First-principles data

molybdenum [Im-3m], solute Sn on the (110) surface, Sn atom adsorbed at the step, Sn–Sn spacing 8.1 Å along it, steps running along [1-11] between 11.5 Å terraces on non-reconstructed vicinal (5 4 -1)
functional: PBEsol
remark: converged only to about 0.04 eV
work function change relative to the clean surface: 0.06 eV

gaseous WF5(NH2)⁻, doublet, anion of: amidopentafluorotungsten
functional: ωB97X-D3(BJ)
net atomic charge of tungsten in the Hirshfeld scheme: 0.64 e
minimum Hirshfeld atomic charge q(F): -0.34 e
most positive Hirshfeld charge on a single F atom: -0.26 e
Hirshfeld charge of the amido ligand: -0.17 e
Hirshfeld spin on W: 0.79
minimum Hirshfeld spin population on any F atom: 0.00

transition state of the gas-phase silylation Pt(MeCp)(CH3)3 + SiH4 → Pt(SiH3)(CH3)3 + MeCpH, singlet path; MeCpH: 1-methylcyclopentadiene
functional: ωB97X-D3(BJ)
interatomic distance R(H-C) of the incipient bond: 1.57 Å
Mayer bond order of the forming H-C bond: 0.36

gas-phase dissociation AlH2(NHMe)⁺ → AlH(NHMe) + H⁺
functional: ωB97M-V//ωB97X-D3(BJ)
remark: not checked against measurements
fragmentation energy at 0 K: 8.53 eV

4H-SiC [P63mc], Cu on Si's site, 4H polytype, charge -1, spin 1, on the hexagonal site of Si, about C3v symmetry, nucleus: Si with 4 C at 1.82 to 1.90 Å, 3.04 Å from the atom with the most spin, mean of 3 alike
functional: DD-PBE0 on HSE06 geometries
remark: not fully relaxed; the isotropic part lacks core polarization
isotropic part of the ²⁹Si hyperfine tensor: -4.66 MHz
²⁹Si anisotropic hyperfine parameter b (with A∥ = a + 2b): -0.83 MHz

calcium fluoride [Fm-3m], cleavage on the (311) plane, CaF2-type, non-planar cut with the two halves interlocked by 0.82 Å, each terminated by fluorine
functional: r2SCAN
remark: this cut was chosen for its relaxed work, and a flat one may break fewer bonds
unrelaxed E_sep (opening δ = 0.15 Å): 0.070 J/m^2
unrelaxed E_sep (opening δ = 0.3 Å): 0.233 J/m^2
unrelaxed E_sep (opening δ = 0.45 Å): 0.440 J/m^2
unrelaxed E_sep (opening δ = 0.53 Å): 0.558 J/m^2
unrelaxed E_sep (opening δ = 0.6 Å): 0.661 J/m^2
unrelaxed E_sep (opening δ = 0.8 Å): 0.947 J/m^2

aqueous cleavage of the Si-O bond of Si(OH)F2-OSiH3 (a cluster model of SiO2) by water (helped by NH4⁺), 3 extra explicit H2O, [etchant] = 1 M, associative pathway
functional: ωB97M-V/SMD//B3LYP-D4
remark: this method missed its lab check
electronic energy of the adduct (third intermediate) referenced to the infinitely separated reactants: -20.5 kJ mol⁻¹
E_el(TS4, Si–O cleavage) − E_el(separated reactants): -20.1 kJ mol⁻¹
relative electronic energy of the product complex (separated reactants set to zero): -33.1 kJ mol⁻¹

amorphous Si3N4 surface with 4.3 NH2 nm⁻² and 4.3 NH nm⁻², reaction Ru(chd)(CO)3 → RuC9H8O3(NH2)* (in which the surface's Si-N bond parts, with what it took from the surface in brackets; Ru(chd)(CO)3 = tricarbonyl(1,3-cyclohexadiene)ruthenium), slab cell with a surface area of 1.16 nm²
functional: r²SCAN+rVV10
remark: one patch of a glass that a learned potential made; the slab has a lower form
net Bader charge of the reacting Si atom at the TS: 3.19 e
net Bader charge of the reacting N atom at the TS: -1.26 e
net Bader charge of the reacting C atom at the TS: 0.97 e
net Bader charge of the reacting O atom at the TS: -1.27 e

Mo cluster with 3 atoms on Pt(111), minimum-energy configuration found, non-reacted with the surface
functional: PBEsol
remark: the same calculation in r2SCAN+rVV10 missed its lab check
E_b = [n E_adatom/slab − E_cluster/slab − (n − 1) E_slab]/n: 0.56 eV
energy cost of splitting off one atom as an isolated adatom: 1.22 eV
energy per atom relative to the bulk metal: 1.12 eV
per-atom atomization energy of the supported cluster, to free atoms and the bare surface: 6.00 eV

the reaction Al(C2H5)2* + RhCl(PF3)2* → Al(C2H5)2Cl* + Rh(PF3)2* on Al/Rh-terminated RhAl(110)
functional: r²SCAN+rVV10//rev-vdW-DF2
remark: this method puts whole depositions too far uphill
ΔE of reaction with adsorbates at infinite separation: -0.89 eV

P42/mnm SnO2 containing 8.6×10²⁰ F atoms/cm³ in place of 1.56% of the O atoms, periodic charge-neutral doping, pristine r2SCAN lattice constants, SOC not included
functional: LAK on r²SCAN geometries
remark: not checked against measurements
rms electron–defect scattering matrix element of the dopant multiplied by supercell volume Ω, for q = 0.66 Å⁻¹ at 1.28 eV from the conduction band edge: 59 eV Å³

Mg-doped polar orthorhombic Hf0.5Zr0.5O2 (Pca2₁) with Mg on 3.12% of cation sites and charge-compensating vacancies on 1.56% of O sites, (111) film, biaxial strain ε = +1%, one Zr16Hf15MgO63 quasirandom cell, lowest-lying unconstrained +P to −P path found, 32 f.u.
functional: PBEsol
remark: not checked against measurements; the saddle is unconfirmed
polarization switching barrier: 35.3 meV per formula unit

gas-phase ligand-exchange intermediate (reactants NbF5 + AlH3, products NbHF4 + AlH2F), singlet state, old and new bonds both present
functional: ωB97X-D3(BJ)
entropy with respect to the infinitely separated reactants (298 K, 1 bar): -142.4 J/(mol K)
length of the additional Nb-Al bond between the two reactants: 2.97 Å
Mayer bond order for the additional inter-reactant Nb-Al bond: 0.21
sum of Hirshfeld charges on the atoms of the first reactant: 0.00 e

an interstitial O2 molecule in amorphous In-Ga oxide (In:Ga = 3:1), at a site beside a void where it rests at charge 0 as a triplet O2 molecule, with O bonded to no metal, and O bonded to no metal
functional: HSE06
remark: a learned potential made the glass; not checked against measurements, and a related check on crystals missed; one site in one model
charge-state transition level (0/2-) under the CBM: 0.34 eV
charge-state transition level (0/1-) under the CBM: 0.39 eV
charge-state transition level (1-/2-) under the CBM: 0.29 eV

low-density non-crystalline InGaZnO4 (mass density 5.24 g/cm³), O atom (bonded to 1 In and 2 Zn; 2.97 Å from the defect) at interstitial H (charge -1; as H on metal; nearest metals Zn at 1.6 Å, In at 2.0 Å, Ga at 2.9 Å, Ga at 3.1 Å and In at 3.3 Å)
functional: r2SCAN
remark: such values missed their lab check; a learned potential made the glass; usually not the lowest form at this charge
¹⁷O quadrupole coupling constant (C_Q): 5.75 MHz
asymmetry η_Q of the quadrupole coupling tensor: 0.79

gas-phase dissociative ionization e⁻ + Te(NMe2)2 → Te(NMe2)⁺ + NMe2 + 2 e⁻
functional: PBE0-D3(BJ)//ωB97X-D3(BJ)
remark: not checked against measurements
minimum energy thermochemically required for the reaction at 0 K: 9.13 eV

gaseous Mg(SH), name: (sulfanyl)magnesium
functional: CCSD(T)//ωB97X-D3(BJ)
remark: not checked against measurements
vertical ionization energy: 7.29 eV
first adiabatic ionization energy: 7.27 eV
VEA: 1.37 eV
EA_ad: 1.47 eV
vertical photodetachment energy of the anion: 1.54 eV

amorphous indium gallium zinc oxide with an atomic ratio of In:Ga:Zn = 5:1:6, In atom (bonded to 4 O and 1 H; to 4 O without the defect; 1.98 Å from the defect) at interstitial H (charge -1; as H on metal; nearest metals Zn at 1.9 Å, In at 2.0 Å, In at 2.2 Å, Zn at 3.2 Å and Ga at 3.3 Å)
functional: LAK on r²SCAN geometries
remark: such values missed their lab check, which had only other elements; a learned potential made the glass; usually not the lowest form at this charge
QCC C_Q for In-115: 148 MHz

amorphous Ta2O5 with 4.7 OH per 100 Å² of surface, reaction Hf(MeCp)2Me2 → Hf(MeCp)2Me* + Me* (Hf(MeCp)2Me2 = dimethylbis(methylcyclopentadienyl)hafnium), slab cell with a surface area of 1.27 nm²
functional: r²SCAN+rVV10
remark: one patch of a glass that a learned potential made; the slab has a lower form
Hf–O bond length of the newly formed bond in the product: 2.09 Å
C–Ta bond length of the newly formed bond in the product: 2.17 Å

the reaction Al(N(CH3)2)2(MeCp)* → Al(N(CH3)2)2* + (MeCp)* on Al/Sc-terminated Al3Sc(111)
functional: optB88-vdW//rev-vdW-DF2
remark: the same calculation in rev-vdW-DF2 missed its lab check
activation barrier relative to the adsorbed reactant: 0.38 eV
transition-state energy relative to the gas-phase reactant: -1.92 eV

gaseous BH(PH3), name: hydrido(phosphine)boron
functional: B2GP-PLYP-D3(BJ)//ωB97X-D3(BJ)
remark: not checked against measurements; spin-contaminated; an electronic state is unsure
VEA: -0.26 eV

Si-terminated TaSi2(10-12) with one Ta atom 1.2 Å below the surface replaced by Sb, optimized geometry has Sb off its nominal site
functional: RPBE on rescaled rev-vdW-DF2 geometries
remark: the same calculation in rev-vdW-DF2 missed its lab check on pure metals
substitution energy of Sb for Ta (Sb referenced to gas-phase SbH3 minus 3/2 H2, Ta to solid Ta): 0.80 eV

Ge(100)-(2×1), with one OH and one H on each dimer, and every OH on the same side of the row, band of the rock of CH3 bonded to C (the 2nd highest in wavenumber of 3 such; 3 modes per cell) at the reacting site after the step O-H* + Hf(NEtMe)4 → O-Hf(NEtMe)3* + HNEtMe, 1.3 nm² cell
functional: PBEsol
remark: not checked against measurements; the product may have lower forms; rough, from few k-points
infrared intensity per cell, sum of the two in-plane polarizations: 170 km/mol

aqueous conversion of [Ni(HO2)3(H2O)3]⁻ (octahedral, triplet, ligand bound by 3 O, protonated at O ×3) to [Ni(HO2)3(H2O)2]⁻ (square pyramidal, triplet, ligand bound by 3 O, protonated at O ×3), balanced by liquid water; ligand, in any protonation state: peroxide
functional: LC-ωPBE-D3(BJ)/SMD//B3LYP-D4 with no outer waters
remark: not checked against measurements
standard free energy change ΔG° at 25 °C: 9.5 kJ mol⁻¹